First-principles data

formula	symmetry	theory	a-axis plasma energy ħω_p [eV]	b-axis plasma frequency [eV]	unscreened plasma frequency along c [eV]	intraband plasma frequency maximised over crystal directions [eV]
MgPdZn2	Fm-3m, no. 225	r²SCAN+rVV10	8.59	8.59	8.59	8.59